Simulation summary

Calculations on a (110)-oriented film of CoSiV (about 12 Å thick (on the ordered crystal's own axes), with Ga for the outermost Si) with r2SCAN meta-GGA yield a D(E) averaged from about 0.2 eV below to about 0.2 eV above E_F of 0.365 states/eV per atom, a spin polarization ratio near the Fermi energy of 7.44 % and a largest single-site spin moment (m_max) of 1.734 μB. Calculations on TaNb3Ru4 (Cmmm) with DFT (PBE) yield a lowest zone-center optical phonon frequency (negative if imaginary) of 37.49 cm⁻¹. With MACE-MPA-0 (machine-learned potential), we obtain for MgBeO2 (Cm) a shear modulus (VRH average) of 61.95 GPa, a modulus of elasticity (Hill average) of 162.7 GPa, a Γ-point frequency of the computational cell's topmost phonon branch of 792.5 cm⁻¹, a mixing energy relative to BeO and MgO in the P63mc structure of 145.5 meV/atom, a polycrystalline Poisson's ratio ν (Hill average) of 0.313 and a polycrystalline longitudinal elastic wave velocity v_l of 8.934 km/s. Calculations on a neutral Te vacancy in trigonal Te (P3121) (27-atom cell, from the pure elements) with r2SCAN meta-GGA (remark: doubtful: it includes the strain energy of another functional's geometry) yield an E_form of 0.42 eV. In the lab, Te (P3121) shows a vacancy formation energy of 0.8 eV (single crystal, approximate, from quenched-in acceptor concentration attributed to vacancies, quenching). Calculations on a sheet of InGaSeTe (P3m1) (1 layer) with PBE+D3(BJ) (remark: doubtful) yield an electron affinity (EA) of 3.71 eV. Calculations on GeHfO8Si2 (Pmmm, #47) with DFT (PBEsol) yield an average electron effective mass of 0.41 m₀. With DFT (PBEsol), we obtain for the (010) surface of TiNbSi4 (Amm2) (5.3 Å film) a surface formation energy of 2.19 J/m2. With MACE-MPA-0 (machine-learned potential), we obtain for a neutral Cl vacancy in monoclinic KO3Cl (P21/m) (40-atom cell, from the pure elements) an E_form of 1.65 eV. Calculations on a S_{Ge} center (next to 3 Ge and 1 Si) in ordered Si0.5Ge0.5 (P2_1/m, #11) (under +2% of biaxial strain in the (001) plane ({110} on the underlying cubic axes), 1 in 16) with DFT (PBEsol) yield an energy of substitution of 1.07 eV. Calculations on Ba3Ge2Pb7 (C2/m, #12) with PET-OMAD-S (machine-learned potential) yield an elastic Debye temperature θ_D of 129.0 K. With r²SCAN+SOC, we obtain for the (001) surface of IrSn4 (Ccce) (6.3 Å film) (remark: doubtful) a D(E) averaged from about 0.2 eV below to about 0.2 eV above E_F of 0.824 states/eV per atom. Calculations on a neutral V_{Hf} center (next to 2 C and 4 N) in CHf4N3 (Pm-3m, #221) (32-atom cell) with r2SCAN meta-GGA yield a D(E) averaged from about 0.4 eV below to about 0.4 eV above E_F of 0.213 states/eV per atom. With LDA+U, we obtain for BaHfO6SrTi (I-4, #82) an average electron effective mass of 0.64 m₀. With DFT (PBEsol), we obtain for the (100) surface of W2Mo5 (C2/m) (4.7 Å film) a surface formation energy of 3.65 J/m2. Calculations on Cr2O4V (Fd-3m, #227) with DFT (PBE) yield a D(E) averaged from about 0.4 eV below to about 0.4 eV above E_F of 0.445 states/eV per atom, a spin polarization ratio near the Fermi energy of 62.19 % and a largest single-site spin moment (m_max) of 3.041 μB. Calculations on a sheet of InGaS2 (R3m) (3 layers) with DFT-LDA yield a hole eff. mass (directional harmonic avg.) of 2.731 m₀. Calculations on a neutral V_{As} center in cubic indium arsenide (F-43m, #216) (32-atom cell, In-rich) with DFT (PBEsol) yield an E_form of 2.19 eV. With MACE-MPA-0+D3(BJ) (machine-learned potential), we obtain for AlAs2Ga5Sb4 (C2, #5) an E_form of -0.17 eV/atom. With DFT (PBEsol), we obtain for a neutral B_{i} center in Bi3La5 (P6_3/mcm, #193) (32-atom cell, La-rich) (remark: doubtful: it includes the strain energy of another functional's geometry) an E_form of 0.19 eV. Calculations on the ordered MgS0.8Te0.2 (11-20) surface (R-3m, #166) (7.5 Å film) with RPBE yield a VBM depth below vacuum of 4.41 eV. Calculations on a neutral Pb_{S} center (site 1 of 3) in Pb3S5Sn2 (C2/m, #12) (30-atom cell, from the pure elements) with rSCAN (remark: doubtful: it includes the strain energy of another functional's geometry) yield an E_form of 2.40 eV. Calculations on WMoTe4 (Pm) with PBE+D3(BJ) yield a mean interlayer spacing ⟨d⟩ of 6.693 Å. With RPBE, we obtain for a neutral Al_{i} center in ordered Al1.5In0.5O3 (R3, #146) (40-atom cell) a theoretical largest gap near E_F of 2.763 eV and a theoretical electronic gap between occupied and empty levels of 0.000 eV. With SevenNet-0 (machine-learned potential), we obtain for a N_{O} center (site 6 of 6) in O9Pb3Ti2Zr (P4mm, #99) (1 in 18) an energy of substitution of 4.26 eV.